Computed values

| formula | case | theory | remark | minimum energy thermochemically required for the reaction at 0 K [eV] |
|---|---|---|---|---|
| gas-phase dissociative ionization e⁻ + Ge(NHMe)(NEtMe) → Ge(NEtMe) + NHMe⁺ (rearranged) + 2 e⁻ | - | r2SCAN-D4//ωB97X-D3(BJ) | not checked against measurements | 9.28 |
| the gas-phase dissociative ionization e⁻ + GaH2(NEtMe) → GaH2⁺ + NEtMe + 2 e⁻ | - | B2GP-PLYP-D3(BJ)//ωB97X-D3(BJ) | not checked against measurements | 10.44 |
| gas-phase dissociative ionization e⁻ + AlH3(SMe2) → AlH3 + Me2S⁺ + 2 e⁻ | - | ωB97M-V//ωB97X-D3(BJ) | not checked against measurements | 9.44 |
| process H2CS(g) + e⁻ → CH2(g) + S⁺(g) + 2e⁻ | - | PBE0-D3(BJ)//ωB97X-D3(BJ) | not checked against measurements | 15.87 |
| the gas-phase dissociative ionization e⁻ + TiCl3(OiPr) → TiCl3⁺ + OiPr + 2 e⁻ | - | r2SCAN-D4//ωB97X-D3(BJ) | not checked against measurements | 12.96 |
| the gas-phase dissociative electron attachment e⁻ + Li(MeCp) → Li + MeCp⁻ | - | B2GP-PLYP-D3(BJ)//ωB97X-D3(BJ) | not checked against measurements | 1.84 |
| gas-phase dissociative electron attachment e⁻ + ZnEt(NCO) → ZnEt⁻ + NCO | - | B2GP-PLYP-D3(BJ)//ωB97X-D3(BJ) | not checked against measurements | 3.94 |
| reaction PtOCl2(g) + e⁻ → PtCl2⁺(g) + O⁻(g) + e⁻ | - | r2SCAN-D4//ωB97X-D3(BJ) | not checked against measurements; a ground state's spin is unsure | 11.89 |
| Cl-atom loss on electron ionization of gaseous NbF2Cl3 (products: NbF2Cl2⁺ + Cl + 2 e⁻) | - | PBE0-D3(BJ)//ωB97X-D3(BJ) | not checked against measurements | 11.24 |
| gas-phase dipolar dissociation e⁻ + RuBr → Ru⁺ + Br⁻ + e⁻ | - | ωB97M-V//ωB97X-D3(BJ) | not checked against measurements; an atom's spin-orbit lowering may be too small | 7.04 |
| process ClO3F(g) + e⁻ → ClO2F(g) + O⁺(g) + 2e⁻ | - | r2SCAN-D4//ωB97X-D3(BJ) | not checked against measurements | 16.01 |
| gas-phase dissociative electron attachment e⁻ + SnMe(OH)2 → SnMe(OH)⁻ + OH | - | B2GP-PLYP-D3(BJ)//ωB97X-D3(BJ) | not checked against measurements | 1.80 |
| the gas-phase dissociative ionization e⁻ + Ti(NEtMe)3 → Ti(NEtMe)2⁺ (rearranged) + NEtMe + 2 e⁻ | - | ωB97M-V//ωB97X-D3(BJ) | not checked against measurements | 8.74 |
| the gas-phase dissociative electron attachment e⁻ + i-C3F7OCH3 → CH3OC(CF3)2 + F⁻ | parent molecule: heptafluoroisopropyl methyl ether | B2GP-PLYP-D3(BJ)//ωB97X-D3(BJ) | not checked against measurements | 1.27 |
| gas-phase dissociative ionization e⁻ + Ge(SiMe3)Cl3 → Ge(SiMe3)Cl2 + Cl⁺ + 2 e⁻ | - | B2GP-PLYP-D3(BJ)//ωB97X-D3(BJ) | not checked against measurements | 16.78 |
| gas-phase dissociative electron attachment e⁻ + Hf(EtCp)(NMe2) → Hf(EtCp) + NMe2⁻ | - | ωB97M-V//ωB97X-D3(BJ) | not checked against measurements; spin-contaminated | 3.40 |